With r2SCAN, we obtain for tetragonal W5SiB2 (space group I4/mcm) a smallest boron–boron separation d_min of 2.15 angstrom, a closest W–B contact distance of 2.34 angstrom and a closest W–Si contact distance of 2.57 angstrom.
Calculations on Mg(BF4)2 (space group C2/m) with r2SCAN+rVV10 yield an electron m* at 5° relative to the a axis of 0.62 m₀, an electron effective mass along b of 0.62 m₀ and a m_e* at 5° from the ab-plane normal of 0.66 m₀.
With r2SCAN+rVV10 shifted to the HSE06 gap, we obtain for monoclinic Fr2AmCl8 (space group C2/m) a n(0) of 1.82, a high-frequency relative permittivity of 3.30, a n at 589 nm of 2.01, a long-wavelength birefringence of 0.177, a birefringence at 589 nm of 0.435 and a direct absorption edge (α = 1 μm⁻¹) of 2.12 eV.
With r2SCAN, we obtain for orthorhombic Hf4ZrN6 (space group Cmcm) a R(450 nm) of 19 %, a R(550 nm) of 16 %, a R(633 nm) of 27 % and a R(650 nm) of 32 %.
With r2SCAN+rVV10, we obtain for orthorhombic RbPSeS2 (space group Immm) an E above hull of 7 meV/atom, an E_coh of 3.40 eV/atom and a calculated density of 3.12 g/cm³.
Calculations on RbAlSiO4 (space group P63) with r2SCAN yield a magnitude of the Al quadrupole coupling constant of 1.38 MHz, a highest NQR transition frequency for Al of 0.414 MHz, a zz component of the Si electric-field-gradient tensor in its principal axis system of 0.35 ×10²¹ V/m² and an asymmetry parameter η of the Si EFG tensor of 0.00.
Calculations on monoclinic Cs3P2 (space group C2/c) with r2SCAN+rVV10 yield a ħω_p of 0.89 eV, an rms Fermi velocity ⟨v_F²⟩^(1/2) of 1.78 ×10⁵ m/s, a product of electrical resistivity ρ and carrier mean free path λ of 118 ×10⁻¹⁶ Ω m², a minimum unscreened plasma frequency of 0.68 eV, a largest intraband plasma frequency of 1.17 eV and a product of resistivity and electron mean free path along the most favourable axis of 75.2 ×10⁻¹⁶ Ω m².
With r2SCAN, we obtain for PbCu2GeS4 (space group I-42m) a formation energy of -0.42 eV/atom.